hexagonal close-packed Zn (at a pressure of 10 GPa) was studied in DFT-PBEsol, where its density of states within about 0.2 eV of the Fermi level equals 0.188 states/eV per atom.
In<sub>3</sub>As<sub>2</sub>Sb in Imm2 was studied in PBE+D3(BJ) (remark: doubtful), where its shear modulus (Hill average) equals 23.05 GPa, its Young's modulus (Hill average) equals 59.77 GPa, its Poisson's ratio (Hill average) equals 0.297, its Vickers hardness (empirical estimate) equals 3.480 GPa, its longitudinal speed of sound in a polycrystal equals 3.803 km/s and its transverse speed of sound in a polycrystal equals 2.045 km/s.
Within PET-OMAD-S (machine-learned potential), LaYS3 in P3m1 (+1.2% uniaxial strain along [0001]) is found to have an energy relative to the unstrained cell of 0.516 meV/atom and a uniaxial stress, positive in tension of 0.569 GPa.
Within DFT-PBEsol, Cd3Se2Te in Cmc21 (-3.6% uniaxial strain along [100]) is found to have a volume of 29.7 Å³/atom.
Within MACE-MPA-0 (machine-learned potential), In<sub>5</sub>AlP<sub>4</sub>As<sub>2</sub> in P3m1 is found to have a shear modulus (Hill average) of 27.12 GPa, a Young's modulus (Hill average) of 71.20 GPa, an elastic constant C11 of 102.1 GPa, an elastic constant C12 of 53.53 GPa, an elastic constant C13 of 35.39 GPa and an elastic constant C33 of 118.2 GPa.
Li2O in Fm-3m (-2% biaxial strain in the (111) plane) was studied in DFT-PBE, where its lowest optical phonon at the zone centre (negative if imaginary) equals 421.9 cm⁻¹.
vacancy-ordered double perovskite Cs<sub>2</sub>MoCl<sub>6</sub> in Fm-3m was studied in DFT (LDA), where its bulk modulus equals 21 GPa.
In2GaP3 in Imm2 (+0.75% uniaxial strain along [100]) was studied in GW (G₀W₀@PBEsol), where its calculated band gap equals 1.67 eV.